DFT results

clean (110) facet of W, tetrakis(dimethylamido)hafnium adsorbed on a full inhibitor layer of methoxytrimethylsilane (bound by SiMe3(OMe) → SiC4H11O* + ½ H2; 2.7 per nm²), less one molecule per cell,, lateral cell area 1.48 nm², under 10 Pa of gas by transition-state theory on rev-vdW-DF2//r²SCAN+rVV10 (remark: not checked against measurements; its electronic state is in doubt; with estimated vibrations) => log10 of the equilibrium fractional coverage by the intact molecule at 250 °C, ignoring reactions -6.8